{"compound": "ordered Hg₀.₅Zn₀.₅Se₀.₅Te₀.₅", "space_group": "R3m", "method": "PBE", "bulk modulus [GPa]": 43}
{"compound": "Ti₄VN₅", "space_group": "R3̄m", "method": "GFN1-xTB (tight binding)", "bulk modulus [GPa]": 226}
{"compound": "MnZnO₂", "space_group": "P3m1", "method": "rigid-ion Morse (force field)", "bulk modulus [GPa]": 113}
{"compound": "cubic CsGeI₃", "method": "CHGNet 0.3.0 (machine-learned potential)", "bulk modulus [GPa]": 20}
{"compound": "PtPdNi₂", "space_group": "R3m", "method": "MACE-MPA-0 (machine-learned potential)", "bulk modulus [GPa]": 202}
{"compound": "HgCd2S2Se", "space_group": "P3m1", "method": "vdW-DF-cx", "bulk modulus [GPa]": 55}
{"compound": "NbW₂", "space_group": "I4/mmm", "method": "SevenNet-0 (machine-learned potential)", "bulk modulus [GPa]": 258}
{"compound": "hexagonal diamond (C)", "method": "GFN1-xTB (tight binding)", "bulk modulus [GPa]": 529, "expt.": "C (diamond, Fd-3m): bulk modulus = 442 GPa"}
{"compound": "Ag", "method": "r2SCAN", "bulk modulus [GPa]": 103, "expt.": "bulk modulus = 104 GPa (fcc, 293 K, adiabatic)"}
{"compound": "YLuPBi", "space_group": "R3m", "method": "MACE-MPA-0 (machine-learned potential)", "bulk modulus [GPa]": 67}
{"compound": "Sn4Ge3Si3", "space_group": "R3m", "method": "PBE", "bulk modulus [GPa]": 50}
{"compound": "VMn₂Al", "space_group": "Pm3̄m", "method": "MACE-MPA-0 (machine-learned potential)", "bulk modulus [GPa]": 165}
{"compound": "Ca3GeP", "space_group": "Pm-3m", "method": "PBE", "bulk modulus [GPa]": 36}
{"compound": "ordered PbHf₀.₅Zr₀.₅O₃", "space_group": "R3m", "method": "PBEsol", "bulk modulus [GPa]": 138}
{"compound": "HfS₂", "space_group": "P3̄m1", "system": "lattice parameters set to HfSe₂ values", "method": "PBE+D3(BJ)", "bulk modulus [GPa]": 18, "expt.": "unstrained HfS2 (P-3m1): bulk modulus = 31.9 GPa"}
{"compound": "YIn₃", "space_group": "Pm3̄m", "system": "lattice parameters set to YTl₃ values", "method": "MACE-MPA-0 (machine-learned potential)", "bulk modulus [GPa]": 30}
{"compound": "V6FePt", "space_group": "Pm-3", "method": "SevenNet-l3i5 (machine-learned potential)", "bulk modulus [GPa]": 216}
{"compound": "Sn", "space_group": "Pm3̄m", "system": "P = 0.5 GPa", "method": "r2SCAN", "bulk modulus [GPa]": 56, "expt.": "Sn (tetragonal, I41/amd) at ambient pressure: bulk modulus = 58 GPa (298 K)"}
{"compound": "Pd", "method": "PBE", "bulk modulus [GPa]": 168, "expt.": "bulk modulus = 189 GPa (fcc)"}
{"compound": "PtCoSi₄", "space_group": "R3̄m", "method": "MACE-MPA-0 (machine-learned potential)", "bulk modulus [GPa]": 164}
{"compound": "hcp Ru", "space_group": "P63/mmc", "method": "AM05", "bulk modulus [GPa]": 354, "expt.": "bulk modulus = 320.8 GPa (hcp)"}
{"compound": "SnGe11", "space_group": "P3m1", "method": "PET-OMAD-S (machine-learned potential)", "bulk modulus [GPa]": 58}
{"compound": "Zn₂Al₂O₅", "space_group": "P6₃/mmc", "method": "SevenNet-0 (machine-learned potential)", "bulk modulus [GPa]": 167}
{"compound": "Sr₂ZrPbO₆", "space_group": "Fm3̄m", "method": "MACE-MPA-0 (machine-learned potential)", "bulk modulus [GPa]": 138}
{"compound": "ZrSc5N6", "space_group": "C2/m", "method": "PET-OMat-S (machine-learned potential)", "bulk modulus [GPa]": 204}
{"compound": "Pd2Pt2GeSi3", "space_group": "Pm", "method": "PET-OMat-S (machine-learned potential)", "bulk modulus [GPa]": 148}
{"compound": "MgPbO₂", "space_group": "P4mm", "method": "vdW-DF-cx", "remark": "doubtful: it relaxed to a cell whose proportions differ from the given one's by over 8%", "bulk modulus [GPa]": 40}
{"compound": "LiBiO₃", "space_group": "R3̄c", "method": "PBEsol", "bulk modulus [GPa]": 116}
{"compound": "B4N3P", "space_group": "Amm2", "method": "PET-OMat-S (machine-learned potential)", "bulk modulus [GPa]": 266}
{"compound": "Rb₄MoS₄", "space_group": "P4̄3m", "method": "PET-OMat-S (machine-learned potential)", "bulk modulus [GPa]": 13}
{"compound": "Sr₂NbSnO₆", "space_group": "P4/mmm", "method": "MACE-MPA-0 (machine-learned potential)", "bulk modulus [GPa]": 130}
{"compound": "V2CrAu", "space_group": "P4/mmm", "method": "MACE-MPA-0 (machine-learned potential)", "remark": "doubtful: it relaxed to a cell whose proportions differ from the given one's by over 8%", "bulk modulus [GPa]": 150}